transition-state theory on r²SCAN+rVV10 run on amorphous Al2O3 with 7.2 OH per nm², tetrakis(dimethylamido)hafnium adsorbed on a full inhibitor layer of (dimethylamino)trimethylsilane (bound by SiMe3(NMe2) + H* → SiC3H9* + C2H7N; 2.7 per nm²), 1.11 nm² cell, gas at 10 Pa (remark: not checked against measurements; one patch of a glass that a learned potential made; the slab has a lower form; with estimated vibrations) finished: log10 of the equilibrium fractional coverage by the intact molecule, ignoring reactions (250 °C) = -8.4
DD-r²SCAN run on 4H-SiC (space group P63mc), vacancy of C, on the quasi-cubic site of C, net spin 1 μB at charge +1 and 0 μB at charge 0, in a metastable form at charge 0 (remark: a lower electronic state was found; such values missed their lab check) finished: vertical emission energy if radiative (electron capture at charge +1) = 0.83 eV, vertical photoionization energy (electron release from charge 0) = 2.26 eV, vertical emission energy if radiative (hole capture at charge 0) = 1.25 eV, vertical photoionization energy (hole release from charge +1) = 2.67 eV
transition-state theory on HSE06//r²SCAN+rVV10 with r²SCAN+rVV10's prefactor run on single C adatom on clean AlN(101̄0) (remark: the same calculation in r2SCAN+rVV10 missed its lab check on barriers) finished: rate per path of hopping in the easiest direction (25 °C) = 5.2e-26 s⁻¹, rate per path of hopping in the easiest direction (100 °C) = 2.7e-18 s⁻¹, rate per path of hopping in the easiest direction (250 °C) = 1.7e-09 s⁻¹, rate per path of hopping in the easiest direction (400 °C) = 0.00013 s⁻¹
PBEsol ΔSCF on r²SCAN geometries run on anatase (titanium dioxide), Al on the Ti site, charge -1, atom: Ti with 6 O at 1.87 to 2.00 Å, 3.7 Å from the defect (remark: such values missed their lab check, which had only other elements) finished: core-level Ti 2p binding-energy shift (relative to the perfect crystal) = -0.12 eV
r²SCAN+rVV10 run on Mo(110) (clean surface), reaction MoO2(acac)2 → MoO2(acac)2* (between the inhibitors; MoO2(acac)2 = bis(acetylacetonato)dioxomolybdenum) at a full inhibitor layer of bis(dimethylamino)dimethylsilane (bound by SiMe2(NMe2)2 → SiC6H17N2* + ½ H2; 2.0 per nm²), 1.54 nm² cell (remark: not checked against measurements; the adsorbed precursor is ionized, so this holds only at about one per cell; the inhibitors move aside, over an unknown barrier; the top may be a constrained point on the way into the layer) finished: activation barrier (from the adsorbed state) = 1.13 eV
r²SCAN+rVV10 run on LaF3(0001), reaction La* + 3 F* + 2 N2H4(g) → La vacancy + LaF3(N2H4)2(g) at a top La atom (originally bonded to 9 F), 1.33 nm² cell (remark: not checked against measurements) finished: overall reaction energy per atom removed = 4.18 eV
CCSD(T)//PBE0-D3(BJ) run on the gas-phase reaction BH2(iBu) → BH + isobutane (remark: not checked against measurements) finished: activation enthalpy at 298 K (one step) = 380.9 kJ/mol
DFT-LDA run on tetragonal (P42/nmc) ZrO2 with Ta on 6.25% of the cation sites and N on 3.12% of the anion sites, stress-free, one quasi-random Zr30Ta2O62N2 cell (remark: not checked against measurements) finished: theoretical band gap (counting any defect levels) = 3.53 eV